DFT results

When Co₄Si₄Zr₃ (I4/mmm) is calculated with r²SCAN, the average energy of a set of vacancies is 2.32 eV.

We ran r²SCAN on LiZn₇Zr₆ (R3̄) and found that its average energy of a set of vacancies is 1.63 eV.

We ran r²SCAN on Cu₃PdRh₄Sn₈Zr₈ (P4̄) and found that its average energy of a set of vacancies is 2.60 eV.

When Ni₁₂Ta₃Ti (Fmm2) is calculated with r²SCAN, the average energy of a set of vacancies is 1.73 eV.

We ran r²SCAN on LaCu2Si (P63/mmc) and found that its average energy of a set of vacancies is 1.07 eV.

We ran r²SCAN on Al₃MoNbSi₃Ti (Fdd2) and found that its average energy of a set of vacancies is 2.44 eV.

When SiSrZn (P6₃/mmc) is calculated with LDA, the average energy of a set of vacancies is 1.92 eV.

When AlCa₂La₂Si₃ (Imm2) is calculated with PBEsol, the average energy of a set of vacancies is 1.85 eV.

We ran r²SCAN on Al₃Ni₄Y₂ (Cmce) and found that its average energy of a set of vacancies is 1.26 eV.

When Nb3Fe3Al2 (P63/mmc) is calculated with r²SCAN, the average energy of a set of vacancies is 1.51 eV.

When ScTc₄Ti₂ (R3̄m) is calculated with r²SCAN, the average energy of a set of vacancies is 2.34 eV.

When eta-Nb₃Ni₂Si is calculated with PBEsol, the average energy of a set of vacancies is 2.34 eV.

When BaRhSb (P2₁3) is calculated with r²SCAN, the average energy of a set of vacancies is 1.83 eV.

When Al₃MoSc₂ (R3̄m) is calculated with r²SCAN, the average energy of a set of vacancies is 2.37 eV.

When Hf10CoSb5 (I422) is calculated with r²SCAN, the average energy of a set of vacancies is 1.60 eV.

When Co₆Mn₅Si (Immm) is calculated with r²SCAN, the average energy of a set of vacancies is 2.13 eV.